Computed values

compound  symmetry  system  functional  remark  result
MgTi2Ir2  P4/mbm  (100) surface, 11.1 Å film  GGA-PBEsol  -  density of states within about 0.2 eV of the Fermi level 0.891 states/eV per atom
rhombohedral SrCa2Zn2Ga2  R-3m, No. 166  -  HSE  doubtful: it includes the strain energy of another functional's geometry  formation energy -0.36 eV/atom
triclinic Rb2As2SSe3  P1, No. 1  Sn_{As} (site 1 of 2), 1 out of 8  r²SCAN50  -  calculated gap between filled and empty levels 3.528 eV; net spin moment of the cell 1 μB; largest spin moment on one atom 0.234 μB
monoclinic Sc3AsTe2  C2/c, No. 15  neutral Te_{Sc} (site 2 of 2), 36-atom supercell  HSE  -  density of states within about 0.4 eV of the Fermi level 0.377 states/eV per atom
HgSe  Pmn21  (110) surface, 7.8 Å film  r²SCAN  -  electron affinity 4.54 eV
Pt2AgB  R3m  -  GGA-PBEsol  -  elastic constant C44 51.53 GPa
tetragonal CuAl3  I4/mmm, No. 139  Cd_{Al} (site 1 of 2), 1 out of 24  PET-OMat-S (machine-learned potential)  -  substitution energy 0.59 eV
orthorhombic Fe3Ni2  Pmna, No. 53  -  GGA-PBEsol  without LO-TO splitting  highest zone-center phonon 331 cm-1
tetragonal Al4Si(001) slab  I4/m, No. 87  14.1 Å thick  GGA-PBEsol  -  density of states within about 0.2 eV of the Fermi level 0.427 states/eV per atom
tetragonal Au2Ag  I4/mmm, No. 139  neutral O_{i}, supercell of 27 atoms, under silver-rich conditions  SevenNet-l3i5 (machine-learned potential)  -  formation energy 0.58 eV
orthorhombic InGaAsSb(110) slab  P2221, No. 17  4.3 Å thick  PBEsol+D3(BJ)  -  ionization potential 4.94 eV
tetragonal SrCaRu2Ge2  P4mm, No. 99  neutral Ca_{Sr}, 24-atom supercell  LAK  -  density of states within about 0.4 eV of the Fermi level 0.378 states/eV per atom
orthorhombic Rb2PtTe2(100) slab  Immm, No. 71  4.0 Å thick  GGA-PBEsol  doubtful  work function 3.34 eV
monoclinic K3TaNb2O9  Pm, No. 6  -  GW (G0W0 from r²SCAN)  -  calculated widest gap near the Fermi level 3.631 eV; calculated gap between filled and empty levels 3.631 eV
monoclinic CaTiGeO5  C2/c, No. 15  Ga_{Ge}, 1 out of 4  GGA-PBEsol  -  net spin moment of the cell 1 μB; largest spin moment on one atom 0.155 μB
tetragonal Nb7Mo  P4/mmm, No. 123  neutral Mo_{Nb} (site 2 of 4), supercell of 32 atoms, under niobium-rich conditions  HSE  doubtful: it includes the strain energy of another functional's geometry  formation energy 0.05 eV
tetragonal Pt5Pd2Zn  I4/mmm, No. 139  Ir_{Pt} (next to 8 Pt and 4 Zn), 1 out of 25  GGA-PBEsol  -  substitution energy 0.44 eV
monoclinic ordered Na0.75Li0.25N3  C2/m, No. 12  -  HSE  doubtful: it includes the strain energy of another functional's geometry  energy of mixing from LiN3 and NaN3 in the C2/m structure 10.28 meV/atom
rhombohedral ordered GaP0.75Sb0.25  R3m, No. 160  neutral Ga_{P} (site 2 of 3), 32-atom supercell  HSE  doubtful: the moment doesn't fit the electron count, so bands are partly filled on this k-mesh  calculated widest gap near the Fermi level 0.343 eV; calculated gap between filled and empty levels 0.000 eV; net spin moment of the cell 0.504 μB; largest spin moment on one atom 0.066 μB
monoclinic CaLaAgTe3(010) slab  P21/m, No. 11  10.8 Å thick  GGA-PBEsol  -  electron affinity 4.00 eV
PbFCl-type BaFI(100) slab  -  9.2 Å thick  r²SCAN  doubtful: it includes the strain energy of another functional's geometry  surface energy 0.37 J/m2
hexagonal MnSn(10-11) slab  P6/mmm, No. 191  7.4 Å thick  HSE  -  magnetic moment 1.90 μB/atom
hexagonal ScNi6Ge4  P-6m2, No. 187  Sn_{Ge} (9-fold site), 1 out of 12  r²SCAN  -  substitution energy 1.15 eV
orthorhombic ordered Hg0.5Zn0.5Te(100) slab  Pna21, No. 33  3.8 Å thick  HSE  -  electron affinity 3.49 eV
orthorhombic NbRh  Pmma, No. 51  -  r²SCAN  -  density of states within about 0.4 eV of the Fermi level 0.846 states/eV per atom
RhIn2  Fm-3m  (110) surface, 11.1 Å film  GGA-PBEsol  -  surface energy 1.07 J/m2
tetragonal YPd5Ga  P4/mmm, No. 123  Sn_{Ga}, 1 out of 4  MS-B86bl  doubtful: it includes the strain energy of another functional's geometry  substitution energy -0.04 eV
C15 NbCo2  -  Bi_{Co}, 1 out of 16  DFT-LDA  doubtful: it includes the strain energy of another functional's geometry  substitution energy 2.16 eV
rhombohedral LuTlS2(11-20) slab  R-3m, No. 166  5.8 Å thick  r²SCAN  -  electron affinity 3.13 eV
trigonal Cs2FeF6  P-3m1, No. 164  -  PET-OMat-S (machine-learned potential)  -  lowest optical phonon at the zone centre (negative if imaginary) -127.8 cm⁻¹
Sc2Ni2Zn  Immm  (010) surface, 5.1 Å film  r²SCAN+rVV10  -  density of states within about 0.2 eV of the Fermi level 0.963 states/eV per atom
rhombohedral Ba3UFeSe6  R-3c, No. 167  -  SCAN+rVV10  not the ground state  density of states within about 0.4 eV of the Fermi level 0.420 states/eV per atom; spin polarisation near the Fermi level 25.22 %; largest spin moment on one atom 3.361 μB